Calculated properties

InGaZnO4 (amorphous), O atom (bonded to 2 In, 1 Ga and 1 Zn; 3.29 Å from the defect) at an O vacancy (charge 0; the missing O was bonded to 3 In and 1 Ga; nearest metals Ga at 1.4 Å, In at 1.9 Å, In at 2.2 Å, In at 2.6 Å and Ga at 3.4 Å) / r²SCAN (remark: not checked against measurements; a learned potential made the glass; with the core hole its sign may differ) / initial-state O 1s binding-energy shift (relative to its element's mean in the defect-free film): 0.64 eV / initial-state O 1s binding-energy shift (relative to the same atom without the defect): -0.04 eV